First-principles data

rhombohedral CsPbBr3 (R-3c), -1.5% (0001) biaxial strain by r2SCAN => strain energy 1.686 meV/atom, direction-averaged in-plane stress σ_ip (positive for tension) -0.433 GPa